Simulation summary

The band of the Si-O stretch of OH bonded to Si (mixed with the bend of OH bonded to Si; motion of the slab's own bonds; the higher in wavenumber of 2 such; one mode per cell) at the reacting site before the step O-MoOCl3* + H2S → O-MoOCl2(SH)* + HCl (earlier: MoOCl4 binds at O-H and loses Cl as HCl) on α-cristobalite SiO₂(101) surface with 4.9 single silanol groups per nm² (1.6 nm² cell) was studied in rev-vdW-DF2 (remark: such values missed their lab check in r2SCAN+rVV10), where its vibrational frequency in the harmonic approximation equals 913 1/cm.